Calculated properties

Ti2Pt2GeSn (R3m, #160) by DFT (PBEsol) (remark: doubtful) -> εs 24.9
AgLaZnIn2 (I4mm, #107), in the MgLaZnIn2 lattice by DFT (PBEsol) -> electron-phonon resistivity at 300 K 25.6 uOhm cm